Calculated properties

harmonic transition-state theory on r2SCAN+rVV10//rev-vdW-DF2 gives SiCl$_{3}$N(C(CH$_{3}$)(NCH(CH$_{3}$)$_{2}$))(CH(CH$_{3}$)$_{2}$)* → iPr-amd* + SiCl$_{3}$* on the Ni/Si-terminated NiSi(111) surface (iPr-amd: N,N'-diisopropylacetamidinate) (remark: the same calculation in rev-vdW-DF2 missed its lab check on barriers; a lower, chelated state may have been missed; only an estimate, as no saddle converged) a log10 of the rate constant of the forward reaction in s⁻¹ at 200 °C of 0.6, a log10 of the rate constant of the forward reaction in s⁻¹ at 300 °C of 2.8 and a log10 of the rate constant of the forward reaction in s⁻¹ at 400 °C of 4.3.
harmonic transition-state theory on RPBE//rev-vdW-DF2 gives the reaction Ru(dmbd)* + O* → Ru(CH3C(CH)C(CH2)CH3)* + OH* on Ru(0001) (dmbd: 2,3-dimethylbutadiene) a log10 k$_{fwd}$ (s⁻¹ per site, unit coverages) at 200 °C of -3.3, a log10 k$_{fwd}$ (s⁻¹ per site, unit coverages) at 300 °C of -0.5, a log10 k$_{fwd}$ (s⁻¹ per site, unit coverages) at 400 °C of 1.5 and a log10 k$_{b}$ (s⁻¹ per site, unit coverages) at 300 °C of 8.7.
harmonic transition-state theory on optB88-vdW//rev-vdW-DF2 gives CH$_{3}$CC* dissociation into CH$_{3}$C* and C* on the Ru/Si-terminated (110) surface of CsCl-type RuSi (remark: the same calculation in rev-vdW-DF2 missed its lab check on barriers; a much lower path may exist) a log10 of the rate constant of the forward reaction in s⁻¹ at 200 °C of -3.9, a log10 of the rate constant of the forward reaction in s⁻¹ at 300 °C of -1.0, a log10 of the rate constant of the forward reaction in s⁻¹ at 400 °C of 1.0 and a log10 k$_{b}$ (s⁻¹ per site, unit coverages) at 300 °C of 3.8.
harmonic transition-state theory on r2SCAN+rVV10//rev-vdW-DF2 gives the decomposition of surface-bound Si$_{2}$H$_{6}$ to surface-bound SiH$_{3}$SiH$_{2}$ and H on Mo(110) with 10.7 coadsorbed O atoms per nm² (supercell area of 1.12 nm²) (remark: the same calculation in rev-vdW-DF2 missed its lab check on clean surfaces' barriers; the layer rearranges into a higher form than its reference, and a lower one may exist; an adsorbate has partly split; an adsorbed state may be short-lived; it may split as it lands; the layer has a lower arrangement that the search missed; the barrier may be too low, as DFT didn't follow the whole path) a log10 of the rate constant of the forward reaction in s⁻¹ at 200 °C of 7.5, a log10 of the rate constant of the forward reaction in s⁻¹ at 300 °C of 8.6 and a log10 of the rate constant of the forward reaction in s⁻¹ at 400 °C of 9.4.
harmonic transition-state theory on rev-vdW-DF2 gives Cu(111): cyclo[CH$_{2}$CH$_{2}$CH$_{2}$CHCH]* → cyclo[CH$_{2}$CH$_{2}$CHCHCH]* + H* (remark: this method missed its lab check on barriers) a log10 of the rate constant of the forward reaction in s⁻¹ at 200 °C of 2.2, a log10 of the rate constant of the forward reaction in s⁻¹ at 300 °C of 4.1, a log10 of the rate constant of the forward reaction in s⁻¹ at 400 °C of 5.4, a log10 k$_{b}$ (s⁻¹ per site, unit coverages) at 300 °C of 9.0 and a log10 of the reactive sticking coefficient at 300 °C of -7.6.
harmonic transition-state theory on rev-vdW-DF2 gives Al–H bond cleavage in AlH(N(CH$_{3}$)$_{3}$)* to form Al(N(CH$_{3}$)$_{3}$)* and H* on Pt(111) (remark: this method missed its lab check on barriers; a pose with a barely broken bond is lower; the saddle is mainly another motion than the bond's breaking) a log10 of the rate constant of the forward reaction in s⁻¹ at 200 °C of 12.4, a log10 of the rate constant of the forward reaction in s⁻¹ at 300 °C of 12.5 and a log10 of the rate constant of the forward reaction in s⁻¹ at 400 °C of 12.5.
harmonic transition-state theory on r2SCAN+rVV10//rev-vdW-DF2 predicts that the reaction Ir(acac)(CO)2* + O* → Ir(acac)(CO)* + CO2* on Ir(111) (acac: acetylacetonate) (remark: the same calculation in rev-vdW-DF2 missed its lab check on barriers; the saddle is only one stage's, and another may be higher; DFT didn't follow the whole path) has a log10 k$_{fwd}$ (s⁻¹ per site, unit coverages) at 200 °C of -4.7, a log10 k$_{fwd}$ (s⁻¹ per site, unit coverages) at 300 °C of -1.8, a log10 k$_{fwd}$ (s⁻¹ per site, unit coverages) at 400 °C of 0.2 and a log10 k$_{b}$ (s⁻¹ per site, unit coverages) at 300 °C of 3.9.
harmonic transition-state theory on rev-vdW-DF2 predicts that SiH$_{3}$CH$_{3}$(ads) → CH$_{3}$(ads) + SiH$_{3}$(ads) on Mo$_{3}$Si(110) with Si termination (remark: this method missed its lab check on barriers) has a log10 of the rate constant of the forward reaction in s⁻¹ at 200 °C of 3.2, a log10 of the rate constant of the forward reaction in s⁻¹ at 300 °C of 4.8, a log10 of the rate constant of the forward reaction in s⁻¹ at 400 °C of 5.9, a log10 k$_{b}$ (s⁻¹ per site, unit coverages) at 300 °C of 5.3 and a log10 of the reactive sticking coefficient at 300 °C of -0.2.
harmonic transition-state theory on RPBE//rev-vdW-DF2 gives the elementary step Rh(CO)$_{4}$* → Rh(CO)$_{3}$* + CO* on Rh(111) at an O precoverage of 4.0 nm⁻² (supercell area of 1.01 nm²) (remark: a ligand is bound by another atom than usual; the layer rearranges into a higher form than its reference, and a lower one may exist; the search may have missed a lower arrangement of the layer) a log10 of the rate constant of the forward reaction in s⁻¹ at 200 °C of 11.9, a log10 of the rate constant of the forward reaction in s⁻¹ at 300 °C of 12.1 and a log10 of the rate constant of the forward reaction in s⁻¹ at 400 °C of 12.2.
harmonic transition-state theory on r2SCAN+rVV10//rev-vdW-DF2 predicts that the detachment of the N,N'-dimethylacetamidinate ligand from Al(Me-amd)Cl* to form AlCl* + Me-amd* on IrAl(110) with a mixed Al–Ir top layer (Me-amd: N,N'-dimethylacetamidinate) (remark: the same calculation in rev-vdW-DF2 missed its lab check on barriers) has a log10 of the rate constant of the forward reaction in s⁻¹ at 200 °C of 9.3, a log10 of the rate constant of the forward reaction in s⁻¹ at 300 °C of 9.9, a log10 of the rate constant of the forward reaction in s⁻¹ at 400 °C of 10.3 and a log10 k$_{b}$ (s⁻¹ per site, unit coverages) at 300 °C of 10.3.
harmonic transition-state theory on optB88-vdW//rev-vdW-DF2 predicts that surface decomposition of SiH$_{3}$N(CH$_{3}$)$_{2}$* to SiH$_{2}$N(CH$_{3}$)$_{2}$* + H* on the Si termination of tetragonal-phase MoSi$_{2}$(112) (remark: the same calculation in rev-vdW-DF2 missed its lab check on barriers; the saddle has no imaginary mode on a rigid slab) has a log10 of the rate constant of the forward reaction in s⁻¹ at 200 °C of 7.5, a log10 of the rate constant of the forward reaction in s⁻¹ at 300 °C of 8.2, a log10 of the rate constant of the forward reaction in s⁻¹ at 400 °C of 8.7, a log10 k$_{b}$ (s⁻¹ per site, unit coverages) at 300 °C of 0.8 and a log10 of the reactive sticking coefficient at 300 °C of 0.0.
harmonic transition-state theory on RPBE//rev-vdW-DF2 predicts that the reaction TiCpCl3* + Si* → TiCpCl2* + SiCl* on Si-terminated C49-TiSi2(021) (axes a < c < b) (remark: a lower path, on which other bonds change too, may exist; the barrier may be too low, as DFT didn't follow the whole path) has a log10 k$_{fwd}$ (s⁻¹ per site, unit coverages) at 200 °C of 6.5, a log10 k$_{fwd}$ (s⁻¹ per site, unit coverages) at 300 °C of 7.3 and a log10 k$_{fwd}$ (s⁻¹ per site, unit coverages) at 400 °C of 7.9.
harmonic transition-state theory on RPBE//rev-vdW-DF2 gives the reaction CCCCC* → CCC* + C2* on Si-terminated PtSi(011) (axes b < a < c) (remark: a much lower path may exist) a log10 of the rate constant of the forward reaction in s⁻¹ at 200 °C of -18.5, a log10 of the rate constant of the forward reaction in s⁻¹ at 300 °C of -13.1 and a log10 of the rate constant of the forward reaction in s⁻¹ at 400 °C of -9.2.
harmonic transition-state theory on optB88-vdW//rev-vdW-DF2 predicts that the reaction Ti(N(CH3)2)2(Cp)* → Ti(N(CH3)2)(Cp)* + N(CH3)2* on Al-terminated γ-TiAl(110) (remark: the same calculation in rev-vdW-DF2 missed its lab check on barriers; the program warned about an electronic state) has a log10 of the rate constant of the forward reaction in s⁻¹ at 200 °C of 7.3, a log10 of the rate constant of the forward reaction in s⁻¹ at 300 °C of 8.4, a log10 of the rate constant of the forward reaction in s⁻¹ at 400 °C of 9.1 and a log10 k$_{b}$ (s⁻¹ per site, unit coverages) at 300 °C of 4.9.
harmonic transition-state theory on rev-vdW-DF2 gives the reaction Cu(acac)* → Cu(CH3C(O)CHC(CH2)O)* + H* on Al-terminated θ-CuAl2(001) (acac: acetylacetonate) (remark: this method missed its lab check on barriers; the surface itself rearranges) a log10 of the rate constant of the forward reaction in s⁻¹ at 200 °C of 0.0, a log10 of the rate constant of the forward reaction in s⁻¹ at 300 °C of 2.4, a log10 of the rate constant of the forward reaction in s⁻¹ at 400 °C of 4.1 and a log10 k$_{b}$ (s⁻¹ per site, unit coverages) at 300 °C of 4.8.
harmonic transition-state theory on rev-vdW-DF2 gives the reaction Ti(N(CH3)2)2CpN* → Ti(N(CH3)2)2(Cp)* + N* on N/Ti-terminated TiN(100) (remark: this method missed its lab check on barriers; a much lower path may exist; DFT didn't follow the whole path) a log10 of the rate constant of the forward reaction in s⁻¹ at 200 °C of -12.4, a log10 of the rate constant of the forward reaction in s⁻¹ at 300 °C of -8.0, a log10 of the rate constant of the forward reaction in s⁻¹ at 400 °C of -4.9 and a log10 k$_{b}$ (s⁻¹ per site, unit coverages) at 300 °C of 4.9.
harmonic transition-state theory on r2SCAN+rVV10//rev-vdW-DF2 predicts that the reaction Me-amd* + HI* → HMe-amd* + I* on Ni(111) (HMe-amd: N,N'-dimethylacetamidine, Me-amd: N,N'-dimethylacetamidinate) (remark: the same calculation in rev-vdW-DF2 missed its lab check on barriers) has a log10 k$_{fwd}$ (s⁻¹ per site, unit coverages) at 200 °C of 10.4, a log10 k$_{fwd}$ (s⁻¹ per site, unit coverages) at 300 °C of 10.8, a log10 k$_{fwd}$ (s⁻¹ per site, unit coverages) at 400 °C of 11.1 and a log10 k$_{b}$ (s⁻¹ per site, unit coverages) at 300 °C of -1.7.
harmonic transition-state theory on optB88-vdW//rev-vdW-DF2 predicts that dissociation of adsorbed SiHBr$_{2}$ into SiHBr* and Br* on Si-terminated TaSi$_{2}$(10$\bar{1}$2) (remark: the same calculation in rev-vdW-DF2 missed its lab check on barriers; no saddle was found on the path) has a log10 of the rate constant of the forward reaction in s⁻¹ at 200 °C of 11.6, a log10 of the rate constant of the forward reaction in s⁻¹ at 300 °C of 12.0 and a log10 of the rate constant of the forward reaction in s⁻¹ at 400 °C of 12.3.